According to PBEsol on HSE06 geometries, Sc on Al's site next to a vacancy of Al in wurtzite AlN (P63mc) (charge -1, spin 1, about Cs symmetry, nucleus: Al with 4 N at 1.87 to 1.90 Å, 1.87 Å from the atom with the most spin, mean of 2 alike) has a quadrupole coupling eQVzz/h of ²⁷Al of 3.42 MHz and a net spin on the atom (in its Voronoi cell) of 0.002 electrons.